DFT results

Hf0.5Zr0.5O2 (polar orthorhombic Pca2₁) doped with Mg on 6.25% of the cation sublattice and charge-balanced by vacancies on 3.12% of O sites, in-plane lattice fixed to the polar phase's (001) plane at +2% biaxial strain, most stable orientation of this phase, one Hf15Zr15Mg2O62 special quasirandom structure; r2SCAN+rVV10 (remark: not checked against measurements); computed band gap (counting any defect levels) 4.20 eV
layered hexagonal Al0.75Sc0.25N, held flat, with Zr substituted on 6.25% of cation sites and 2.08% of cation sites left vacant for charge compensation, film constrained in plane to the (0001) net of the wurtzite phase, equibiaxial strain +2%, alloy modeled by one Al32Sc12Zr3N48 SQS; HSE06 on r2SCAN+rVV10 geometries (remark: this method missed its lab check); computed band gap (counting any defect levels) 2.69 eV
α-PbO2-type TiO2 with 1 Zn for Ti and 1 W for Ti in 16 formula units, lowest arrangement found, stress-free, space group P1; HSE06 on r2SCAN+rVV10 geometries (remark: not checked against measurements; the α-PbO2-type cell's phonons weren't tested); computed band gap 4.00 eV
co-substituted orthorhombic HfO2 (space group Pbcn, No. 60) with 6.25% Al occupancy of the cation sites and 3.12% H occupancy of the anion sites, fully relaxed, single Hf30Al2O62H2 SQS; HSE06 on r2SCAN+rVV10 geometries (remark: not checked against measurements); computed band gap (counting any defect levels) 6.22 eV
Mg-substituted BeO in the zinc blende structure, with a Mg cation site fraction of 4.17%, fully relaxed, single Be46Mg2O48 SQS; HSE06 on r2SCAN+rVV10 geometries (remark: this method missed its lab check); computed band gap (counting any defect levels) 8.62 eV
yttrium-doped wurtzite Al0.67Sc0.33N (16.7% of cation sites), (0001)-oriented film at -1% epitaxial strain, biaxial, one Al24Sc16Y8N48 special quasirandom structure, uniform switching through the hexagonal layered (h-BN-type) phase; HSE06 on r2SCAN+rVV10 geometries; computed band gap (at the transition state) 2.06 eV
wurtzite Al0.75Sc0.25N co-doped with Zn (2.08% of cation sites) and Hf (2.08% of cation sites), fully relaxed, one Al34Sc12HfZnN48 SQS, uniform switching through the layered hexagonal (P6_3/mmc) structure; HSE06 on r2SCAN+rVV10 geometries; computed band gap (at the transition state) 3.15 eV
wurtzite AlN co-doped with Mg (8.33% of cation sites) and Zr (8.33% of cation sites), (0001)-oriented film at -2% epitaxial strain, biaxial, one Al40Mg4Zr4N48 special quasirandom structure, uniform switching through the hexagonal layered (h-BN-type) phase; HSE06 on r2SCAN+rVV10 geometries; computed band gap (at the transition state) 2.82 eV
cadmium-doped wurtzite ZnS (25% of cation sites), no applied stress, one quasirandom Zn36Cd12S48 supercell, lowest-energy route found for polarity inversion of 48 f.u., path unconstrained; HSE06 on r2SCAN+rVV10 geometries; computed band gap (at the transition state) 3.05 eV
rutile-phase TiO2 containing 1 Sr and 2 Ta in place of Ti atoms per 16 formula units, lowest in energy of the arrangements tried, cell shape and volume relaxed, space group P1; HSE06 on r2SCAN+rVV10 geometries (remark: not checked against measurements; the rutile cell can't hold a distortion that may lower it); computed band gap 3.47 eV
wurtzite AlN co-doped with Ca (8.33% of cation sites) and Hf (8.33% of cation sites), (0001)-oriented film at +3% epitaxial strain, biaxial, one Al40Ca4Hf4N48 special quasirandom structure, uniform switching through the hexagonal layered (h-BN-type) phase; HSE06 on r2SCAN+rVV10 geometries; computed band gap (at the transition state) 3.00 eV
6-layer WS2 in the AbA CaC AbA BcB CaC AbA stacking sequence, bottom-up stacking notation, uppercase anions; r2SCAN+rVV10 (remark: not checked against measurements); computed band gap 1.18 eV
tetragonal (P42/nmc) HfO2 with Ba on 3.12% of the cation sites and Mo on 3.12% of the cation sites, stress-free, one quasi-random Hf30BaMoO64 cell; HSE (remark: not checked against measurements; the tetragonal cell is distorted, and is tetragonal only on average); computed band gap (counting any defect levels) 3.82 eV
t-phase Hf0.5Zr0.5O2 (space group P42/nmc) with 6.25 cation% Ca and 12.5 cation% Ta, fully relaxed, single Hf13Zr13Ta4Ca2O64 SQS; HSE06 on r2SCAN+rVV10 geometries (remark: not checked against measurements; the tetragonal cell is distorted, and is tetragonal only on average); computed band gap (counting any defect levels) 5.50 eV
wurtzite AlN co-doped with In (4.17% of cation sites) and La (4.17% of cation sites), fully relaxed, one Al44In2La2N48 SQS, uniform switching through the layered hexagonal (P6_3/mmc) structure; HSE06 on r2SCAN+rVV10 geometries; computed band gap (at the transition state) 3.73 eV
Hf0.5Zr0.5O2 (polar orthorhombic Pca2₁) doped with Be on 3.12% of the cation sublattice and charge-balanced by vacancies on 1.56% of O sites, in-plane lattice fixed to the polar phase's (001) plane at +2% biaxial strain, most stable orientation of this phase, one Zr16Hf15BeO63 special quasirandom structure; HSE06 on r2SCAN+rVV10 geometries (remark: not checked against measurements); computed band gap (counting any defect levels) 5.45 eV